DFT results

reaction Ru(cod)(CO)* → Ru(CO)* + cod* on Ru(0001), cod: 1,5-cyclooctadiene
functional: RPBE//rev-vdW-DF2
remark: this method puts whole depositions too far uphill
energy of reaction with all species adsorbed separately: 1.00 eV

a-HfO2 slab with 6.7 surface OH per nm², reaction HfCp2Me2 → Hf(C5H5)2Me* + Me* (HfCp2Me2 = bis(cyclopentadienyl)dimethylhafnium), supercell area of 1.19 nm²
functional: r²SCAN+rVV10
remark: not checked against measurements; one patch of a glass that a learned potential made
reaction energy to the adsorbed products, relative to the separated reactants: -1.03 eV

the reaction Al(acac)(CH3)* → Al(CH3)* + acac* on Al/Ni-terminated NiAl(110), acac: acetylacetonate
functional: RPBE//rev-vdW-DF2
remark: this method puts whole depositions too far uphill
energy of reaction with all species adsorbed separately: 0.74 eV

clean W(110), reaction MoCl5 → MoCl5* (between the inhibitors) at a full inhibitor layer of ethanol (bound by EtOH → C2H5O* + ½ H2; 6.7 per nm²), less one molecule per cell,, supercell area of 1.48 nm²
functional: r²SCAN+rVV10
remark: not checked against measurements; the inhibitors move aside, over an unknown barrier; the reference layer relaxed to a lower form
reaction energy to the adsorbed products, relative to the separated reactants: -4.43 eV

Si(001) 2×1 surface without co-adsorbates, reaction Al(CH3)2* → AlCH3* + CH3* (decomposition of an adsorbed fragment; the group's CH3 moves to a surface Si atom that is three or more bonds from its site, and its Al atom bonds to a surface Si atom that is two bonds from its site) at the two atoms of one dimer (Si-Al(CH3)2 and Si-CH3), surface supercell of 2.36 nm²
functional: rev-vdW-DF2//r²SCAN+rVV10
remark: not checked against measurements; the surface rearranged as it relaxed
ΔE to the best-site product found: -1.27 eV

clean (100) surface of TiN, reaction Hf(NEtMe)4 → C12H31HfN4* + H* (by C-H scission, with the H going to the surface's N; Hf(NEtMe)4 = tetrakis(ethylmethylamido)hafnium), supercell area of 1.16 nm²
functional: r²SCAN+rVV10
remark: not checked against measurements
reaction energy to the adsorbed products, relative to the separated reactants: -1.78 eV

loss of one I atom from adsorbed SiI4 to the surface, forming SiI3* and I*, on Si-terminated NiSi2(111)
functional: rev-vdW-DF2
remark: not checked against measurements; an adsorbate has partly split
energy of reaction with all species adsorbed separately: -1.18 eV

amorphous SiOCN with 11% H (modelled as Si40O40N18C10H14), reaction Si-O + NH3 → Si-NH2 + H-O of one molecule with one Si-O bond, at one 1.63 Å bond picked as typical, with the attacked Si bonded to 1 O, 2 N and 1 C, and the leaving O to 2 Si at an angle of 114° to the bond
functional: rev-vdW-DF2 on r²SCAN+rVV10 geometries
remark: the same calculation in r2SCAN+rVV10 missed its lab check on reaction energies; the glass is a bond-switching model
energy of reaction from the separated gas molecule and glass, negative when energetically favored: 1.63 eV

*CH3CNCH3 → *CH3CNCH2 + *H on the Ni/Si-terminated NiSi(111) facet
functional: rev-vdW-DF2
remark: not checked against measurements
energy of reaction with all species adsorbed separately: 0.07 eV

non-crystalline SiCN hydrogenated to 39 at.% H (cell formula Si36N22C28H54), reaction Si-H + HF → Si-F + H2 of one molecule with one Si-H bond, one 1.5 Å bond chosen for a low-energy saddle point, first coordination shell 1 H + 2 N + 1 C around the attacked Si and 1 Si around the leaving H
functional: rev-vdW-DF2 on r²SCAN+rVV10 geometries
remark: the same calculation in r2SCAN+rVV10 missed its lab check on reaction energies; the glass is a bond-switching model
energy change on reaction (starting from the free gas and the empty glass, by-product lost to the gas phase, negative if energetically favoured): -1.51 eV

amorphous Al2O3 with 7.2 OH per nm², reaction OH* + phenol → OPh* + H2O, 1.11 nm² cell
functional: HSE06-D3(BJ)//r²SCAN+rVV10
remark: not checked against measurements; one patch of a glass that a learned potential made; the slab has a lower form
reaction energy to the adsorbed products, relative to the separated reactants: -0.76 eV

dissociation of adsorbed SiHF3 into adsorbed SiHF2 and F on Rh(111)
functional: optB88-vdW//rev-vdW-DF2
remark: not checked against measurements
energy of reaction with all species adsorbed separately: 0.73 eV

SiCl3CH2CHCH2_ad → SiCl2CH2CHCH2_ad + Cl_ad on PtSi (011) (Si-terminated, axes b < a < c)
functional: optB88-vdW//rev-vdW-DF2
remark: not checked against measurements
energy of reaction with all species adsorbed separately: -0.93 eV

otherwise clean Si(001)-2×1, with one Ge atom just under the site, reaction SiH2Cl* → SiHCl* + H* (decomposition of an adsorbed fragment; the group's H moves to a surface Si atom that is three or more bonds from its site, and its Si atom bonds to a surface Si atom that is two bonds from its site) at the two atoms of one dimer (Si-SiH2Cl and Si-Cl), 2.36 nm² cell
functional: HSE06-D3(BJ)//r²SCAN+rVV10
remark: not checked against measurements; a bare dimer is flat rather than buckled in some state
reaction energy, E(products) − E(reactants): -0.60 eV
ΔE to the best-site product found: -0.89 eV

the reaction CH4* → CH3* + H* on Mo/N-terminated β-Mo2N(001)
functional: RPBE//rev-vdW-DF2
remark: not checked against measurements
energy of reaction with all species adsorbed separately: 0.25 eV

H-passivated 4H-SiC(000-1) surface with bilayer steps, reaction Cl(g) + H* → HCl(g) (abstraction by a radical) at a surface Si atom at a step's edge, surface supercell of 2.62 nm²
functional: HSE06-D3(BJ)//r²SCAN+rVV10
remark: not checked against measurements; a carrier lies partly on the slab's underside
ΔE_rxn from the separated reactants to the separated products: -0.63 eV

reaction Mo(PhMe)2* + O* → Mo(cyclo[C(CH2)CHCHCHCHCH])(PhMe)* + OH* on Mo(110)
functional: optB88-vdW//rev-vdW-DF2
remark: this method puts whole depositions too far uphill
energy of reaction with all species adsorbed separately: -2.11 eV

Ir(acac)3 → Ir(CH3C(O)CC(CH3)O)(acac)2 + H (reactant and products adsorbed on Ir(211)), acac: acetylacetonate
functional: RPBE//rev-vdW-DF2
remark: this method puts whole depositions too far uphill
energy of reaction with all species adsorbed separately: -0.40 eV

methylated amorphous SiO2 (a model of SiOCH), with 2.8 Si-CH3 and 1.4 OH per nm², reaction O-H* + Ru(tmm)(CO)3 → O-Ru(CO)3(tmm·H)* (Ru(tmm)(CO)3 = tricarbonyl(trimethylenemethane)ruthenium), 1.45 nm² cell
functional: ωB97M-V//r²SCAN+rVV10
remark: not checked against measurements; one patch of a glass that a learned potential made; the slab may have a lower form
reaction energy to the adsorbed products, relative to the separated reactants: -0.89 eV

reaction SiCH3* + H* → CH4* + Si* on Si-terminated tetragonal MoSi2(112) precovered with 14.5 O per nm², A = 1.24 nm²
functional: r²SCAN+rVV10//rev-vdW-DF2
remark: not checked against measurements; the surface itself rearranges; the layer rearranges into a higher form than its reference, and a lower one may exist; the layer has a lower arrangement that the search missed; may include a further rebuilding of the surface; the products may have a lower form, or attract
energy of reaction with all species adsorbed separately: 1.40 eV

elementary step CNH* → NH* + C* on CoSi(100) with mixed Co/Si termination
functional: optB88-vdW//rev-vdW-DF2
remark: not checked against measurements; the surface itself rearranges
energy of reaction with all species adsorbed separately: 0.71 eV

Al2SiO5 (amorphous), reaction Al-O + H2O → Al-OH + H-O of one molecule with one Al-O bond, on average for 3 bonds taken as representative
functional: PBE0-D3(BJ) on r²SCAN+rVV10 geometries
remark: the same calculation in r2SCAN+rVV10 missed its lab check on reaction energies; a learned potential made the glass; the search is unsure in glasses with a metal; at some sites the attacked bond doesn't fully break
energy of reaction from the separated gas molecule and glass, negative when energetically favored: 0.54 eV

reaction RuO2* → RuO* + O* on Al-terminated RuAl(100) precovered with 20.5 O per nm², A = 1.07 nm²
functional: r²SCAN+rVV10//rev-vdW-DF2
remark: this method puts whole depositions too far uphill; the surface itself rearranges; the layer rearranges into a higher form than its reference, and a lower one may exist; an adsorbed state may be short-lived; the layer has a lower arrangement that the search missed; may include a further rebuilding of the surface
energy of reaction with all species adsorbed separately: -4.84 eV

β-Si3N4(0001) with 6.0 OH and 6.0 NH per nm², reaction O-H* + HfCpCl3 → O-Hf(C5H5)Cl2* + HCl (HfCpCl3 = trichloro(cyclopentadienyl)hafnium), 1.50 nm² cell
functional: optB88-vdW//r²SCAN+rVV10
remark: not checked against measurements; the gaseous product is hardly bound there; the slab has a lower form
reaction energy to the adsorbed products, relative to the separated reactants: -0.23 eV